First-principles data

| crystal | system | method | remark | result |
|---|---|---|---|---|
| hydroxylated α-cristobalite SiO$_{2}$(101) (single silanols, 4.9 OH/nm²) | C atom (in C9H27N3Sn; bonded to 3 H and C; one of 2 alike) of reacted Sn(iPr)(NMe2)3 (turned into C9H27N3Sn (with H2 from the slab, on O)), surface concentration Γ = 0.61 nm⁻² | r2SCAN on r2SCAN+rVV10 geometries | other products may be lower | Bader charge on C in the ground state 0.03 e; net Bader charge of the core-ionized carbon atom, core-hole charge included -1.13 e; screening electrons gained by the adsorbate with the core hole (Bader count, which overstates charge transfer) 0.07; highest minus lowest initial-state C 1s core-level shift (CLS) among like atoms 0.32 eV |
| Ru(0001) surface with a monolayer of hydrogen adsorbed at fcc hollow sites | C atom (in C6H16N, which has no bond to the surface; bonded to 3 H and C; one of 3 alike) of reacted NEt3 (turned into C6H16N (with H from the slab, with no bond to the surface)), surface concentration Γ = 0.99 nm⁻² | r2SCAN on r2SCAN+rVV10 geometries | other products may be lower | Bader charge on C in the ground state -0.01 e; highest minus lowest initial-state C 1s core-level shift (CLS) among like atoms 0.08 eV |